Formula	System	Method	Remark	Molecular E_ads, negative for exothermic adsorption [eV]
non-crystalline SiO2 with 4.1 surface OH groups per square nanometer	Hf(NO3)4 adsorbed on a full inhibitor layer of (dimethylamino)trimethylsilane (bound by SiMe3(NMe2) + H* → SiC3H9* + C2H7N; 2.8 per nm²), less one molecule per cell,, 1.45 nm² cell	rev-vdW-DF2//r²SCAN+rVV10	not checked against measurements; one patch of a glass that a learned potential made; the slab has a lower form	-0.77